## amorphous InGaZnO4 of low density (4.75 g/cm³), O atom (neighbours Ga at 1.86 Å (which has 4 O), In at 2.11 Å (5 O), In at 2.14 Å (4 O)), defect-free, quenched sample 7, 1 eV broadening, energy scale calibrated to ZnO's measured peak
LAK with a full core hole on r2SCAN geometries results
remark: such values missed their lab check; a learned potential made the glass
oxygen K-edge photoabsorption onset (defined by σ reaching 0.25 Mb): 531.82 eV
O K-edge absorption centroid position in the 528–548 eV window: 538.07 eV
photon energy of the 1st of 2 absorption maxima at the oxygen K edge: 533.8 eV
O K-edge photoabsorption peak location (no. 2 of 2): 537.1 eV